Simulation summary

a shorted capacitor of wurtzite AlN (0001) between N-ended VN(111) electrodes, 8 cation planes thick, rock-salt VN strained to fit the film, abrupt single-domain model by LDA on r2SCAN+rVV10 geometries (remark: not checked against measurements; the electrode is strained by up to 5.6%; an electrode reconstructed) => out-of-plane electric field Ez inside the film (negative if antiparallel to P) 2.7 MV/cm
hydroxylated α-cristobalite SiO2(101) with 4.9 single silanols per nm², reaction O-Zr(NEtMe)3* + NH3 → O-Zr(NH2)(NEtMe)2* + HNEtMe (co-reactant's ligand exchange; following O-H* + Zr(NEtMe)4 → O-Zr(NEtMe)3* + HNEtMe; the grafted Zr is bonded to one O and one OH of the surface), A = 1.63 nm² per surface cell by RPBE//r2SCAN+rVV10 (remark: not checked against measurements) => adsorption energy prior to reaction, negative for binding -0.21 eV, E_rxn (separated products vs. separated reactants) -0.32 eV, energy of reaction from isolated reactants to isolated products, at the best site identified -0.61 eV, product-complex energy relative to the separated reactants (products adsorbed, not yet desorbed) 0.02 eV, E_des (product) -0.35 eV
hydrogenated amorphous Si network (H12Si108) in which 10% of the atoms are H, reaction Si-Si + HF → Si-F + H-Si of one molecule with one Si-Si bond, scission of a representative 2.37 Å Si–Si bond, attacked end attached to 4 Si, leaving end to 4 Si at 90°, 96° and 116° relative to the scissile bond by r2SCAN+rVV10 (remark: this method missed its lab check on reaction energies; a learned potential made the glass; some cells of the glass have a lower form) => ΔGr (T = 25 °C, pi = 1 bar for every gas) -0.04 eV, ΔGr (T = 400 °C, pi = 1 bar for every gas) 0.52 eV, ΔGr (T = 900 °C, pi = 1 bar for every gas) 1.25 eV
freestanding (100)-oriented Hf0.5Zr0.5O2 thin film 4 cation layers thick, cut from the ferroelectric orthorhombic Pca2_1 phase, P along c, Hf and Zr ordered on alternate planes, F substituted for 2 O per 26 Å² on each face, 2 F per O removed by HSE06 on r2SCAN+rVV10 geometries (remark: not checked against measurements) => surface energy σ (mean of both faces, relative to the crystal and free HF and H2O at 0 K) -1.1 J/m2, ΔE vs. bulk m-phase (P21/c) and free HF and H2O at 0 K -368.1 meV per cation, polymorph energy of the bulk from which the slab was cut, measured from the monoclinic (P21/c) bulk 66.5 meV per cation, E(products) − E(reactants) per O replaced by 2 F when the clean slab reacts with HF and liberates H2O -1.990 eV, vacuum-level shift on going from the negatively to the positively polarised face -0.06 eV, change in ionization potential relative to the bare film (from the bulk VBM, averaged over both surfaces) 1.74 eV